Computed values

With ωB97M-V/C-PCM//B3LYP-D4, we obtain for the aqueous cleavage of the Ga-P bond of Ga(OH)2(H2O)-PH2 (a cluster model of GaP) by acid hydrolysis with H3O⁺ (3 further explicit waters, etchant at 1 mol/L, hydrolysis) (remark: this method missed its lab check; the change with temperature is unreliable; the metal has fewer neighbors than in many solids, so may react far more easily than its film; the metal may hold too few waters; ωB97M-V's barriers on metals are below measured ones) a log10 of the Eyring rate per bond in s⁻¹ (80 °C, 1 mol/L of etchant) of 3.1 and a log10 of the Eyring rate per bond in s⁻¹ (160 °C, 1 mol/L of etchant) of 4.1.

Calculations on a slab model of the tetragonal HfO$_2$ (110) surface (P42/nmc, free-standing, 8 cation layers) (indexed to lattice parameters 3.6, 3.6 and 5.2 Å, clean slab with relaxed in-plane lattice vectors, areas of the bulk-truncated slab) with r2SCAN+rVV10 (remark: not checked against measurements) yield a mean cation Bader charge in cation layer 1 (counted from the surface, mean of both faces) of 2.58 e, a mean cation Bader charge in cation layer 2 (counted from the surface, mean of both faces) of 2.66 e, a mean cation Bader charge in cation layer 3 (counted from the surface, mean of both faces) of 2.67 e and a mean cation Bader charge in cation layer 4 (counted from the surface, mean of both faces) of 2.67 e.

Calculations on an isolated pair of neutral Li and Pb atoms (lowest electronic state found) with scalar-relativistic r2SCAN yield an energy of the next electron configuration found above the lowest (1.3 Å apart) of 0.20 eV, an energy of the next electron configuration found above the lowest (1.5 Å apart) of 0.26 eV, an energy of the next electron configuration found above the lowest (1.6 Å apart) of 0.54 eV and an energy of the next electron configuration found above the lowest (2.2 Å apart) of 0.96 eV.

With rev-vdW-DF2, we obtain for atomic H on the Al/Ir-terminated IrAl(110) surface (the most weakly bound atom of an adsorbed layer of 9.8 H atoms/nm² (5 per cell), with the others left on the surface, most stable site) a height of H above the clean surface's top atoms of 1.16 Å, a distance from H to the nearest Ir of 1.64 Å, a distance from H to the nearest H of 2.01 Å, a distance from H to the nearest other H of the layer of 2.01 Å and a Bader charge of H of -0.19 e.